Computed values

* W₃VSi₄ [Pmmm, #47]: DFT-PBEsol (remark: without LO-TO splitting) highest zone-center phonon frequency 406 cm⁻¹
* I₂Br [C2, #5], uniaxially strained by +2% along [010]: vdW-DF-C09 (remark: without LO-TO splitting) highest zone-center phonon frequency 171 cm⁻¹
* HfMoS₂Te₂ [P3̄m1, #164]: DFT (LDA) net magnetic moment 0.0 μB per atom
* TaV₂ Laves phase [Fd3̄m, #227], +0.8% (111) biaxial strain: DFT-PBEsol (remark: without LO-TO splitting) highest zone-center phonon frequency 369 cm⁻¹
* sperrylite (platinum diarsenide): DFT-PBEsol (remark: without LO-TO splitting) highest zone-center phonon frequency 280 cm⁻¹
* RhZnSn [F4̄3m, #216]: hybrid DFT (HSE06) bulk modulus 120 GPa
* SrLa2Te2F4 [I4/mmm]: DFT-PBEsol elastic Debye temperature 305.5 K
* ilmenite-type zinc metatitanate: PBEsol+DMFT largest lasting moment of a d shell in the paramagnet 0.033 μB, largest instantaneous moment of a d shell 1.173 μB
* MgCu₂GeTe₄ [I4̄2m, #121], +1.5% (001) biaxial strain: DFT (r2SCAN) lattice constant a 6.260 Å, lattice constant c 11.75 Å, density 5.299 g/cm³, mean distance to the nearest neighbour 2.623 Å, shortest distance from Te to its first shell of neighbours 2.585 Å, longest distance from Te to its first shell of neighbours 2.827 Å
* CaFeOSe [P2₁, #4]: DFT-PBEsol formation energy -1.5 eV per atom
* In3Al3P5Bi [Cm]: hybrid DFT (HSE06) volume 25 Å³ per atom
* ZrMoS2Te2 [P3m1]: DFT (LDA) formation energy -0.8 eV per atom